First-principles data

Calculations on a Ga atom (bonded to 4 O; 3.77 Å from the defect) at an O vacancy (charge +2; the missing O was bonded to 2 Ga and 1 Zn; nearest metals Ga at 1.8 Å, Ga at 2.0 Å, Zn at 2.3 Å, Zn at 3.0 Å and Zn at 3.7 Å) in low-density non-crystalline InGaZnO4 (mass density 5.24 g/cm³) with HSE06 on r²SCAN geometries (remark: such values missed their lab check; a learned potential made the glass; includes a lasting rearrangement of the glass) yield a ⁷¹Ga C_Q of -18.7 MHz.